solid W(C3H6N2)(CO)5 (C3H6N2 has SMILES [C-]1=[NH+]CCN1), molecular crystal, space group P1̄, Z = 2 in the primitive cell by rev-vdW-DF2 => mean bond length ⟨d(W–C)⟩ 2.069 Å, minimum intermolecular O–H distance 2.08 Å, minimum intermolecular O–N distance 3.05 Å, minimum intermolecular O–C distance 3.19 Å, minimum intermolecular W–O distance 4.12 Å
solid W(C20H30Si)H2 (C20H30Si has SMILES Cc1c(C)c(C)[c-]([Si](C)(C)[c-]2c(C)c(C)c(C)c2C)c1C), molecular crystal, space group P1̄, Z = 4 in the primitive cell by rev-vdW-DF2 => mean bond length ⟨d(W–C)⟩ 2.295 Å, closest intermolecular H···H contact 2.04 Å, minimum intermolecular C–H distance 2.61 Å, closest intermolecular C···C contact 3.55 Å
solid W(C6H9)(C5H5)(CO)2 (C6H9 has SMILES C1=CCCC[CH-]1), molecular solid, P21/c, 4 f.u. per primitive cell, assumed isostructural with the chromium analogue by rev-vdW-DF2 => mean bond length ⟨d(W–C)⟩ 2.263 Å, minimum intermolecular C–H distance 2.59 Å, minimum intermolecular O–H distance 2.38 Å, minimum intermolecular O–C distance 3.13 Å, minimum intermolecular W–C distance 4.28 Å